Relaxed structures from a DFT study of interstitial O at the ⟨100⟩ edge dislocation in Ta (Im-3m)

They can include metastable forms and reference structures, such as a clean host or a free molecule. Learned potentials proposed many of the starting structures, and made any amorphous part.

The defect in the dipole's cell (OTa408), relaxed in PBEsol with the first 198 atoms held:
409
Lattice="28.0768 0 0 0.112 27.8346 2.3206 0 0 9.2825" pbc="T T T"
Ta 1.74 1.215 2.318
Ta 5.327 1.472 2.318
Ta 8.729 1.502 2.318
Ta 27.883 3.274 2.318
Ta 3.347 3.497 2.319
Ta 10.697 3.538 2.317
Ta 7.019 3.828 2.317
Ta 26.097 5.458 2.318
Ta 1.37 5.593 2.318
Ta 12.763 5.572 2.317
Ta 4.778 5.749 2.321
Ta 9.258 5.774 2.313
Ta 17.836 7.697 2.318
Ta 21.106 7.659 2.319
Ta 24.381 7.711 2.319
Ta 14.589 7.81 2.318
Ta 27.636 7.831 2.318
Ta 2.739 8.019 2.319
Ta 11.427 8.005 2.315
Ta 5.71 8.284 2.317
Ta 8.484 8.375 2.315
Ta 19.503 10.005 2.319
Ta 22.727 10.01 2.32
Ta 16.317 10.117 2.317
Ta 25.921 10.127 2.32
Ta 0.963 10.323 2.319
Ta 13.211 10.316 2.317
Ta 4.005 10.595 2.318
Ta 10.188 10.617 2.316
Ta 7.082 10.804 2.316
Ta 14.852 12.637 2.318
Ta 27.404 12.641 2.318
Ta 2.404 12.882 2.318
Ta 11.787 12.89 2.317
Ta 5.515 13.109 2.318
Ta 8.672 13.114 2.316
Ta 0.821 15.194 2.319
Ta 3.933 15.4 2.317
Ta 10.266 15.406 2.318
Ta 7.101 15.495 2.317
Ta 5.497 17.825 2.317
Ta 8.721 17.83 2.318
Ta 3.844 20.124 2.318
Ta 7.118 20.176 2.318
Ta 5.461 22.47 2.318
Ta 8.789 22.482 2.318
Ta 3.756 24.713 2.319
Ta 7.131 24.783 2.318
Ta 5.442 27.041 2.318
Ta 8.841 27.06 2.318
Ta 3.553 1.359 4.638
Ta 10.469 1.425 4.638
Ta 7.043 1.525 4.638
Ta 1.551 3.376 4.639
Ta 12.562 3.352 4.638
Ta 5.207 3.688 4.639
Ta 8.789 3.801 4.638
Ta 14.436 5.5 4.639
Ta 27.765 5.52 4.638
Ta 11.097 5.629 4.637
Ta 3.053 5.663 4.64
Ta 6.778 5.936 4.645
Ta 16.206 7.748 4.639
Ta 19.47 7.666 4.639
Ta 22.744 7.674 4.64
Ta 26.014 7.767 4.639
Ta 1.161 7.909 4.639
Ta 12.992 7.902 4.637
Ta 4.266 8.111 4.638
Ta 9.918 8.076 4.635
Ta 7.119 8.6 4.637
Ta 17.903 10.046 4.639
Ta 21.115 9.994 4.641
Ta 24.33 10.056 4.641
Ta 14.75 10.207 4.638
Ta 27.495 10.216 4.64
Ta 2.487 10.444 4.639
Ta 11.692 10.442 4.636
Ta 5.509 10.768 4.638
Ta 8.679 10.779 4.637
Ta 25.858 12.526 4.64
Ta 0.867 12.76 4.639
Ta 13.315 12.758 4.638
Ta 3.943 13.016 4.638
Ta 10.246 13.026 4.637
Ta 7.096 13.143 4.637
Ta 2.367 15.309 4.639
Ta 5.514 15.464 4.637
Ta 8.687 15.472 4.638
Ta 3.894 17.779 4.637
Ta 7.109 17.841 4.638
Ta 5.48 20.161 4.638
Ta 8.754 20.169 4.639
Ta 3.793 22.427 4.64
Ta 7.124 22.491 4.639
Ta 5.441 24.76 4.639
Ta 8.823 24.775 4.639
Ta 3.726 26.98 4.638
Ta 7.143 27.07 4.639
Ta 1.74 1.215 6.959
Ta 5.327 1.472 6.959
Ta 8.729 1.501 6.959
Ta 27.883 3.274 6.959
Ta 3.347 3.497 6.96
Ta 10.697 3.538 6.958
Ta 7.019 3.828 6.959
Ta 26.097 5.458 6.959
Ta 1.37 5.593 6.959
Ta 12.763 5.572 6.958
Ta 4.778 5.749 6.962
Ta 9.258 5.774 6.954
Ta 17.836 7.697 6.96
Ta 21.106 7.659 6.961
Ta 24.381 7.711 6.96
Ta 14.589 7.81 6.959
Ta 27.636 7.831 6.959
Ta 2.739 8.019 6.96
Ta 11.427 8.005 6.956
Ta 5.71 8.284 6.958
Ta 8.484 8.375 6.956
Ta 19.503 10.005 6.96
Ta 22.727 10.01 6.962
Ta 16.317 10.117 6.959
Ta 25.921 10.127 6.961
Ta 0.963 10.323 6.96
Ta 13.211 10.316 6.958
Ta 4.005 10.595 6.959
Ta 10.188 10.617 6.957
Ta 7.082 10.804 6.958
Ta 14.852 12.637 6.959
Ta 27.404 12.641 6.96
Ta 2.404 12.882 6.959
Ta 11.787 12.89 6.958
Ta 5.515 13.109 6.959
Ta 8.672 13.114 6.957
Ta 0.821 15.194 6.96
Ta 3.933 15.4 6.958
Ta 10.266 15.406 6.959
Ta 7.101 15.495 6.958
Ta 5.497 17.825 6.958
Ta 8.721 17.83 6.959
Ta 3.844 20.124 6.959
Ta 7.118 20.176 6.959
Ta 5.461 22.47 6.96
Ta 8.789 22.482 6.959
Ta 3.756 24.713 6.96
Ta 7.131 24.783 6.959
Ta 5.442 27.041 6.959
Ta 8.841 27.06 6.96
Ta 3.553 1.359 9.279
Ta 10.469 1.425 9.279
Ta 7.043 1.525 9.279
Ta 1.551 3.376 9.28
Ta 12.562 3.352 9.279
Ta 5.206 3.688 9.28
Ta 8.789 3.801 9.279
Ta 14.436 5.5 9.28
Ta 27.765 5.52 9.279
Ta 11.097 5.629 9.277
Ta 3.053 5.663 9.281
Ta 6.778 5.936 9.285
Ta 16.206 7.748 9.28
Ta 19.47 7.666 9.28
Ta 22.744 7.674 9.281
Ta 26.014 7.767 9.28
Ta 1.161 7.909 9.28
Ta 12.992 7.902 9.277
Ta 4.266 8.111 9.279
Ta 9.918 8.076 9.276
Ta 7.119 8.6 9.277
Ta 17.903 10.046 9.279
Ta 21.115 9.994 9.281
Ta 24.33 10.056 9.282
Ta 14.75 10.207 9.279
Ta 27.495 10.216 9.28
Ta 2.487 10.444 9.28
Ta 11.692 10.442 9.277
Ta 5.509 10.768 9.279
Ta 8.679 10.779 9.277
Ta 25.858 12.526 9.28
Ta 0.867 12.76 9.28
Ta 13.315 12.758 9.279
Ta 3.943 13.016 9.279
Ta 10.246 13.026 9.278
Ta 7.096 13.143 9.278
Ta 2.367 15.309 9.279
Ta 5.514 15.464 9.278
Ta 8.687 15.472 9.279
Ta 3.894 17.779 9.278
Ta 7.109 17.841 9.278
Ta 5.48 20.161 9.279
Ta 8.754 20.169 9.28
Ta 3.793 22.427 9.28
Ta 7.125 22.491 9.279
Ta 5.441 24.76 9.28
Ta 8.823 24.775 9.28
Ta 3.726 26.98 9.279
Ta 7.143 27.07 9.279
Ta 19.395 0.744 2.313
Ta 22.767 0.78 2.321
Ta 15.966 0.901 2.319
Ta 26.248 0.969 2.32
Ta 12.3 1.252 2.318
Ta 21.088 3.04 2.319
Ta 17.723 3.087 2.318
Ta 24.457 3.121 2.32
Ta 14.319 3.246 2.318
Ta 19.435 5.346 2.318
Ta 16.108 5.432 2.319
Ta 22.759 5.363 2.32
Ta 21.124 12.344 2.32
Ta 17.961 12.428 2.319
Ta 24.29 12.439 2.32
Ta 19.555 14.726 2.321
Ta 22.706 14.737 2.318
Ta 16.439 14.935 2.322
Ta 25.812 14.954 2.318
Ta 13.372 15.191 2.319
Ta 21.139 17.049 2.316
Ta 18.024 17.203 2.324
Ta 24.206 17.251 2.317
Ta 14.997 17.503 2.325
Ta 27.261 17.5 2.319
Ta 2.307 17.701 2.317
Ta 11.898 17.709 2.32
Ta 19.68 19.431 2.317
Ta 22.506 19.585 2.319
Ta 16.746 19.81 2.33
Ta 25.515 19.8 2.32
Ta 0.605 19.988 2.319
Ta 13.607 20.013 2.324
Ta 10.38 20.133 2.319
Ta 23.59 22.071 2.345
Ta 15.417 22.25 2.327
Ta 26.89 22.234 2.322
Ta 2.136 22.372 2.319
Ta 12.097 22.398 2.319
Ta 21.351 23.998 2.33
Ta 17.397 24.322 2.333
Ta 24.953 24.363 2.327
Ta 0.364 24.565 2.319
Ta 13.891 24.589 2.317
Ta 10.504 24.738 2.318
Ta 19.497 26.257 2.309
Ta 22.952 26.389 2.323
Ta 15.875 26.621 2.323
Ta 26.518 26.645 2.322
Ta 1.991 26.887 2.317
Ta 12.267 26.928 2.315
Ta 18.822 22.055 2.387
Ta 21.072 0.739 4.643
Ta 17.7 0.806 4.636
Ta 24.49 0.856 4.639
Ta 14.161 1.065 4.638
Ta 28.03 1.095 4.639
Ta 19.404 3.048 4.639
Ta 22.773 3.068 4.638
Ta 16.032 3.158 4.636
Ta 26.157 3.192 4.638
Ta 21.098 5.339 4.64
Ta 17.771 5.381 4.639
Ta 24.428 5.408 4.639
Ta 19.539 12.365 4.64
Ta 22.709 12.376 4.641
Ta 16.398 12.518 4.639
Ta 21.128 14.703 4.641
Ta 17.986 14.809 4.644
Ta 24.273 14.826 4.639
Ta 14.91 15.069 4.641
Ta 27.353 15.07 4.639
Ta 11.825 15.309 4.639
Ta 19.549 17.076 4.641
Ta 22.698 17.092 4.639
Ta 16.525 17.378 4.646
Ta 25.728 17.384 4.638
Ta 0.733 17.607 4.638
Ta 13.461 17.614 4.642
Ta 10.314 17.783 4.639
Ta 21.077 19.296 4.631
Ta 23.967 19.714 4.638
Ta 18.268 19.76 4.648
Ta 15.198 19.913 4.649
Ta 27.088 19.907 4.64
Ta 2.221 20.059 4.638
Ta 11.999 20.076 4.64
Ta 25.233 22.153 4.646
Ta 0.487 22.308 4.64
Ta 13.754 22.329 4.64
Ta 10.445 22.448 4.638
Ta 19.459 23.989 4.617
Ta 15.599 24.499 4.643
Ta 26.717 24.466 4.64
Ta 2.072 24.649 4.639
Ta 12.184 24.675 4.638
Ta 21.198 26.264 4.634
Ta 17.767 26.37 4.632
Ta 24.715 26.505 4.647
Ta 0.227 26.767 4.638
Ta 14.035 26.795 4.641
Ta 10.541 27.011 4.638
Ta 21.633 21.934 4.682
Ta 17.061 22.209 4.669
Ta 23.125 24.179 4.65
Ta 23.57 22.085 6.932
Ta 19.391 0.749 6.963
Ta 22.769 0.785 6.959
Ta 15.958 0.918 6.958
Ta 26.255 0.977 6.959
Ta 12.306 1.251 6.958
Ta 21.089 3.042 6.96
Ta 17.722 3.095 6.96
Ta 24.458 3.124 6.958
Ta 14.318 3.249 6.959
Ta 19.434 5.347 6.961
Ta 16.11 5.432 6.96
Ta 22.761 5.365 6.959
Ta 21.125 12.345 6.962
Ta 17.962 12.43 6.96
Ta 24.29 12.438 6.961
Ta 19.558 14.73 6.963
Ta 22.706 14.739 6.96
Ta 16.441 14.937 6.961
Ta 25.813 14.952 6.96
Ta 13.371 15.19 6.96
Ta 21.142 17.057 6.964
Ta 18.036 17.212 6.962
Ta 24.207 17.247 6.958
Ta 15.001 17.504 6.96
Ta 27.26 17.499 6.958
Ta 2.307 17.701 6.959
Ta 11.897 17.708 6.96
Ta 19.718 19.46 6.965
Ta 22.509 19.596 6.963
Ta 16.763 19.818 6.961
Ta 25.51 19.799 6.955
Ta 0.607 19.986 6.959
Ta 13.605 20.01 6.959
Ta 10.378 20.133 6.96
Ta 18.905 22.065 6.961
Ta 26.897 22.231 6.961
Ta 15.414 22.253 6.958
Ta 2.138 22.372 6.961
Ta 12.096 22.397 6.96
Ta 21.237 23.97 6.985
Ta 17.466 24.298 6.952
Ta 24.976 24.367 6.954
Ta 0.368 24.565 6.96
Ta 13.885 24.591 6.959
Ta 10.502 24.738 6.96
Ta 19.492 26.275 6.964
Ta 22.911 26.346 6.964
Ta 15.897 26.605 6.952
Ta 26.529 26.648 6.957
Ta 1.993 26.888 6.959
Ta 12.264 26.929 6.96
Ta 21.779 21.944 9.222
Ta 21.074 0.741 9.276
Ta 17.697 0.807 9.281
Ta 24.495 0.867 9.283
Ta 14.155 1.071 9.282
Ta 28.026 1.094 9.281
Ta 19.404 3.048 9.281
Ta 22.774 3.073 9.28
Ta 16.031 3.16 9.282
Ta 26.158 3.193 9.281
Ta 21.099 5.339 9.28
Ta 17.769 5.382 9.282
Ta 24.427 5.407 9.28
Ta 19.54 12.364 9.281
Ta 22.711 12.376 9.283
Ta 16.398 12.517 9.28
Ta 21.13 14.703 9.282
Ta 17.984 14.805 9.282
Ta 24.273 14.827 9.28
Ta 14.91 15.068 9.28
Ta 27.354 15.069 9.28
Ta 11.827 15.31 9.281
Ta 19.547 17.073 9.285
Ta 22.697 17.1 9.279
Ta 16.521 17.373 9.281
Ta 25.733 17.382 9.278
Ta 0.732 17.608 9.279
Ta 13.461 17.615 9.281
Ta 10.315 17.783 9.28
Ta 21.071 19.314 9.291
Ta 18.238 19.716 9.275
Ta 23.978 19.707 9.278
Ta 15.192 19.912 9.28
Ta 27.086 19.911 9.278
Ta 2.219 20.059 9.279
Ta 12.001 20.079 9.281
Ta 17.032 22.179 9.27
Ta 25.223 22.151 9.277
Ta 0.485 22.309 9.281
Ta 13.761 22.331 9.279
Ta 10.448 22.448 9.279
Ta 19.337 24.019 9.258
Ta 23.213 24.223 9.263
Ta 15.623 24.49 9.272
Ta 26.709 24.465 9.28
Ta 2.07 24.649 9.281
Ta 12.189 24.676 9.28
Ta 21.191 26.254 9.284
Ta 17.715 26.423 9.275
Ta 24.738 26.527 9.276
Ta 0.224 26.767 9.281
Ta 14.052 26.791 9.277
Ta 10.543 27.012 9.28
O 20.322 22.661 10.446

The defect in the dipole's cell (OTa408), relaxed in PBEsol with the first 194 atoms held:
409
Lattice="28.0768 0 0 0.112 27.8346 2.3206 0 0 9.2825" pbc="T T T"
Ta 12.309 1.242 2.318
Ta 5.327 1.472 2.318
Ta 8.729 1.502 2.318
Ta 14.313 3.249 2.318
Ta 3.347 3.497 2.319
Ta 10.697 3.538 2.317
Ta 7.019 3.828 2.317
Ta 16.106 5.436 2.319
Ta 19.435 5.353 2.319
Ta 26.097 5.458 2.318
Ta 1.37 5.593 2.318
Ta 12.763 5.572 2.317
Ta 4.778 5.749 2.321
Ta 9.258 5.774 2.313
Ta 17.836 7.697 2.318
Ta 21.106 7.659 2.319
Ta 24.381 7.711 2.319
Ta 14.589 7.81 2.318
Ta 27.636 7.831 2.318
Ta 2.739 8.019 2.319
Ta 11.427 8.005 2.315
Ta 5.71 8.284 2.317
Ta 8.484 8.375 2.315
Ta 19.503 10.005 2.319
Ta 22.727 10.01 2.32
Ta 16.317 10.117 2.317
Ta 25.921 10.127 2.32
Ta 0.963 10.323 2.319
Ta 13.211 10.316 2.317
Ta 4.005 10.595 2.318
Ta 10.188 10.617 2.316
Ta 7.082 10.804 2.316
Ta 14.852 12.637 2.318
Ta 2.404 12.882 2.318
Ta 11.787 12.89 2.317
Ta 5.515 13.109 2.318
Ta 8.672 13.114 2.316
Ta 13.373 15.198 2.319
Ta 10.266 15.406 2.318
Ta 7.101 15.495 2.317
Ta 11.908 17.718 2.32
Ta 8.721 17.83 2.318
Ta 10.388 20.138 2.319
Ta 7.118 20.176 2.318
Ta 8.789 22.482 2.318
Ta 10.51 24.734 2.319
Ta 7.131 24.783 2.318
Ta 12.273 26.921 2.318
Ta 5.442 27.041 2.318
Ta 8.841 27.06 2.318
Ta 10.469 1.425 4.638
Ta 7.043 1.525 4.638
Ta 16.023 3.164 4.639
Ta 12.562 3.352 4.638
Ta 5.207 3.688 4.639
Ta 8.789 3.801 4.638
Ta 21.1 5.344 4.639
Ta 17.769 5.387 4.64
Ta 14.436 5.5 4.639
Ta 27.765 5.52 4.638
Ta 11.097 5.629 4.637
Ta 3.053 5.663 4.64
Ta 6.778 5.936 4.645
Ta 16.206 7.748 4.639
Ta 19.47 7.666 4.639
Ta 22.744 7.674 4.64
Ta 26.014 7.767 4.639
Ta 1.161 7.909 4.639
Ta 12.992 7.902 4.637
Ta 4.266 8.111 4.638
Ta 9.918 8.076 4.635
Ta 7.119 8.6 4.637
Ta 17.903 10.046 4.639
Ta 21.115 9.994 4.641
Ta 24.33 10.056 4.641
Ta 14.75 10.207 4.638
Ta 27.495 10.216 4.64
Ta 2.487 10.444 4.639
Ta 11.692 10.442 4.636
Ta 5.509 10.768 4.638
Ta 8.679 10.779 4.637
Ta 16.396 12.52 4.639
Ta 13.315 12.758 4.638
Ta 3.943 13.016 4.638
Ta 10.246 13.026 4.637
Ta 7.096 13.143 4.637
Ta 11.829 15.316 4.639
Ta 5.514 15.464 4.637
Ta 8.687 15.472 4.638
Ta 7.109 17.841 4.638
Ta 10.322 17.789 4.639
Ta 8.754 20.169 4.639
Ta 10.455 22.448 4.638
Ta 7.124 22.491 4.639
Ta 8.823 24.775 4.639
Ta 10.546 27.007 4.639
Ta 7.143 27.07 4.639
Ta 12.309 1.242 6.959
Ta 5.327 1.472 6.959
Ta 8.729 1.501 6.959
Ta 14.313 3.249 6.96
Ta 3.347 3.497 6.96
Ta 10.697 3.538 6.958
Ta 7.019 3.828 6.959
Ta 16.106 5.436 6.96
Ta 19.435 5.353 6.96
Ta 26.097 5.458 6.959
Ta 1.37 5.593 6.959
Ta 12.763 5.572 6.958
Ta 4.778 5.749 6.962
Ta 9.258 5.774 6.954
Ta 17.836 7.697 6.96
Ta 21.106 7.659 6.961
Ta 24.381 7.711 6.96
Ta 14.589 7.81 6.959
Ta 27.636 7.831 6.959
Ta 2.739 8.019 6.96
Ta 11.427 8.005 6.956
Ta 5.71 8.284 6.958
Ta 8.484 8.375 6.956
Ta 19.503 10.005 6.96
Ta 22.727 10.01 6.962
Ta 16.317 10.117 6.959
Ta 25.921 10.127 6.961
Ta 0.963 10.323 6.96
Ta 13.211 10.316 6.958
Ta 4.005 10.595 6.959
Ta 10.188 10.617 6.957
Ta 7.082 10.804 6.958
Ta 14.852 12.637 6.959
Ta 2.404 12.882 6.959
Ta 11.787 12.89 6.958
Ta 5.515 13.109 6.959
Ta 8.672 13.114 6.957
Ta 13.373 15.198 6.96
Ta 10.266 15.406 6.959
Ta 7.101 15.495 6.958
Ta 11.908 17.718 6.961
Ta 8.721 17.83 6.959
Ta 10.388 20.138 6.96
Ta 7.118 20.176 6.959
Ta 8.789 22.482 6.959
Ta 10.51 24.734 6.96
Ta 7.131 24.783 6.959
Ta 12.273 26.921 6.959
Ta 5.442 27.041 6.959
Ta 8.841 27.06 6.96
Ta 10.469 1.425 9.279
Ta 7.043 1.525 9.279
Ta 16.023 3.164 9.28
Ta 12.562 3.352 9.279
Ta 5.206 3.688 9.28
Ta 8.789 3.801 9.279
Ta 21.1 5.343 9.28
Ta 17.769 5.387 9.281
Ta 14.436 5.5 9.28
Ta 27.765 5.52 9.279
Ta 11.097 5.629 9.277
Ta 3.053 5.663 9.281
Ta 6.778 5.936 9.285
Ta 16.206 7.748 9.28
Ta 19.47 7.666 9.28
Ta 22.744 7.674 9.281
Ta 26.014 7.767 9.28
Ta 1.161 7.909 9.28
Ta 12.992 7.902 9.277
Ta 4.266 8.111 9.279
Ta 9.918 8.076 9.276
Ta 7.119 8.6 9.277
Ta 17.903 10.046 9.279
Ta 21.115 9.994 9.281
Ta 24.33 10.056 9.282
Ta 14.75 10.207 9.279
Ta 27.495 10.216 9.28
Ta 2.487 10.444 9.28
Ta 11.692 10.442 9.277
Ta 5.509 10.768 9.279
Ta 8.679 10.779 9.277
Ta 16.395 12.52 9.279
Ta 13.315 12.758 9.279
Ta 3.943 13.016 9.279
Ta 10.246 13.026 9.278
Ta 7.096 13.143 9.278
Ta 11.829 15.316 9.28
Ta 5.514 15.464 9.278
Ta 8.687 15.472 9.279
Ta 7.109 17.841 9.278
Ta 10.322 17.789 9.28
Ta 8.754 20.169 9.28
Ta 10.455 22.448 9.279
Ta 7.125 22.491 9.279
Ta 8.823 24.775 9.28
Ta 10.546 27.007 9.279
Ta 7.143 27.07 9.279
Ta 19.384 0.775 2.318
Ta 22.779 0.805 2.319
Ta 15.95 0.915 2.319
Ta 26.241 0.965 2.319
Ta 1.746 1.224 2.318
Ta 17.715 3.102 2.318
Ta 21.088 3.055 2.319
Ta 24.47 3.127 2.318
Ta 27.882 3.276 2.318
Ta 22.763 5.366 2.319
Ta 21.126 12.335 2.319
Ta 17.957 12.424 2.318
Ta 24.294 12.437 2.32
Ta 27.404 12.643 2.32
Ta 19.551 14.706 2.319
Ta 22.713 14.724 2.315
Ta 16.433 14.938 2.318
Ta 25.819 14.961 2.318
Ta 0.816 15.196 2.318
Ta 3.931 15.398 2.317
Ta 21.127 17.012 2.311
Ta 18.021 17.202 2.316
Ta 24.208 17.247 2.319
Ta 15.004 17.516 2.32
Ta 27.251 17.519 2.322
Ta 2.303 17.705 2.314
Ta 5.499 17.822 2.316
Ta 19.702 19.447 2.347
Ta 22.47 19.514 2.283
Ta 16.785 19.827 2.321
Ta 25.484 19.822 2.328
Ta 0.598 20 2.313
Ta 13.634 20.028 2.32
Ta 3.849 20.12 2.315
Ta 18.983 22.055 2.265
Ta 26.892 22.242 2.296
Ta 15.466 22.27 2.326
Ta 2.138 22.378 2.316
Ta 12.119 22.401 2.319
Ta 5.462 22.469 2.317
Ta 21.232 24.009 2.317
Ta 17.534 24.297 2.312
Ta 24.885 24.332 2.335
Ta 0.355 24.574 2.311
Ta 13.915 24.588 2.322
Ta 3.763 24.716 2.316
Ta 19.501 26.333 2.313
Ta 22.907 26.364 2.333
Ta 15.918 26.593 2.317
Ta 26.484 26.626 2.316
Ta 1.992 26.888 2.314
Ta 23.447 22.043 2.397
Ta 17.68 0.828 4.641
Ta 21.081 0.765 4.644
Ta 24.497 0.861 4.639
Ta 14.162 1.058 4.639
Ta 28.017 1.083 4.641
Ta 3.556 1.362 4.64
Ta 19.4 3.062 4.64
Ta 22.781 3.076 4.638
Ta 26.164 3.192 4.641
Ta 1.551 3.377 4.64
Ta 24.431 5.409 4.64
Ta 19.537 12.356 4.64
Ta 22.714 12.367 4.641
Ta 25.86 12.528 4.64
Ta 0.865 12.763 4.639
Ta 21.132 14.674 4.641
Ta 17.973 14.794 4.641
Ta 24.282 14.823 4.64
Ta 14.905 15.075 4.639
Ta 27.351 15.085 4.639
Ta 2.361 15.309 4.639
Ta 19.527 17.016 4.641
Ta 22.713 17.052 4.64
Ta 16.517 17.384 4.641
Ta 25.716 17.421 4.639
Ta 0.727 17.624 4.639
Ta 13.47 17.628 4.64
Ta 3.894 17.775 4.637
Ta 21.094 19.141 4.641
Ta 18.286 19.729 4.641
Ta 23.912 19.798 4.639
Ta 15.233 19.941 4.641
Ta 27.102 19.913 4.639
Ta 2.225 20.065 4.639
Ta 12.02 20.09 4.639
Ta 5.48 20.158 4.638
Ta 21.064 21.804 4.639
O 23.237 21.965 4.639
Ta 17.179 22.202 4.641
Ta 25.4 22.192 4.638
Ta 0.477 22.321 4.64
Ta 13.795 22.341 4.639
Ta 3.796 22.428 4.639
Ta 19.407 24.066 4.639
Ta 23.018 24.154 4.638
Ta 15.69 24.471 4.64
Ta 26.729 24.517 4.639
Ta 2.075 24.655 4.639
Ta 12.204 24.671 4.639
Ta 5.443 24.761 4.639
Ta 21.181 26.317 4.639
Ta 17.751 26.422 4.639
Ta 24.68 26.502 4.639
Ta 0.227 26.778 4.638
Ta 14.07 26.774 4.638
Ta 3.729 26.982 4.638
Ta 19.701 19.447 6.936
Ta 25.485 19.822 6.949
Ta 23.449 22.043 6.879
Ta 24.885 24.332 6.942
Ta 22.906 26.364 6.945
Ta 19.383 0.776 6.96
Ta 22.782 0.791 6.961
Ta 15.953 0.914 6.96
Ta 26.239 0.954 6.96
Ta 1.74 1.218 6.959
Ta 17.713 3.102 6.96
Ta 21.092 3.051 6.96
Ta 24.465 3.12 6.959
Ta 27.884 3.276 6.96
Ta 22.763 5.364 6.96
Ta 21.126 12.336 6.962
Ta 17.957 12.424 6.961
Ta 24.294 12.437 6.961
Ta 27.404 12.643 6.96
Ta 19.551 14.707 6.963
Ta 22.714 14.724 6.964
Ta 16.433 14.938 6.962
Ta 25.819 14.961 6.962
Ta 0.815 15.196 6.961
Ta 3.931 15.398 6.957
Ta 21.127 17.012 6.969
Ta 18.021 17.202 6.965
Ta 24.208 17.248 6.96
Ta 15.004 17.517 6.96
Ta 27.251 17.519 6.957
Ta 2.303 17.705 6.961
Ta 5.499 17.822 6.958
Ta 22.47 19.516 6.996
Ta 16.785 19.827 6.963
Ta 0.598 20 6.966
Ta 13.634 20.028 6.959
Ta 3.849 20.119 6.961
Ta 18.983 22.056 7.022
Ta 26.891 22.243 6.982
Ta 15.466 22.27 6.954
Ta 2.138 22.379 6.964
Ta 12.119 22.401 6.958
Ta 5.462 22.469 6.96
Ta 21.232 24.009 6.961
Ta 17.534 24.297 6.967
Ta 0.355 24.574 6.967
Ta 13.915 24.588 6.956
Ta 3.763 24.716 6.963
Ta 19.501 26.333 6.965
Ta 15.918 26.593 6.961
Ta 26.484 26.626 6.963
Ta 1.992 26.888 6.963
Ta 17.68 0.828 9.279
Ta 21.081 0.764 9.276
Ta 24.497 0.861 9.282
Ta 14.162 1.058 9.281
Ta 28.016 1.082 9.279
Ta 3.556 1.362 9.278
Ta 19.4 3.062 9.28
Ta 22.781 3.075 9.281
Ta 26.164 3.192 9.278
Ta 1.552 3.377 9.28
Ta 24.431 5.409 9.279
Ta 19.539 12.361 9.281
Ta 22.714 12.37 9.282
Ta 25.859 12.529 9.281
Ta 0.866 12.761 9.28
Ta 21.134 14.687 9.281
Ta 17.976 14.8 9.282
Ta 24.282 14.824 9.281
Ta 14.904 15.073 9.28
Ta 27.353 15.08 9.281
Ta 2.364 15.308 9.28
Ta 19.532 17.048 9.281
Ta 22.703 17.08 9.281
Ta 16.518 17.383 9.282
Ta 25.726 17.399 9.28
Ta 0.724 17.619 9.28
Ta 13.469 17.628 9.281
Ta 3.896 17.776 9.278
Ta 21.036 19.255 9.282
Ta 18.272 19.739 9.283
Ta 23.939 19.742 9.28
Ta 15.22 19.933 9.282
Ta 27.053 19.927 9.28
Ta 2.217 20.061 9.28
Ta 12.018 20.089 9.28
Ta 5.482 20.158 9.279
Ta 21.539 21.896 9.277
Ta 17.116 22.217 9.282
Ta 25.163 22.162 9.28
Ta 0.467 22.314 9.281
Ta 13.786 22.338 9.28
Ta 3.797 22.428 9.28
Ta 19.478 24.037 9.281
Ta 23.055 24.134 9.28
Ta 15.65 24.491 9.281
Ta 26.656 24.458 9.28
Ta 2.065 24.651 9.281
Ta 12.202 24.67 9.28
Ta 5.447 24.761 9.28
Ta 21.2 26.309 9.28
Ta 17.759 26.405 9.28
Ta 24.666 26.474 9.28
Ta 0.209 26.759 9.28
Ta 14.061 26.779 9.28
Ta 3.729 26.981 9.279
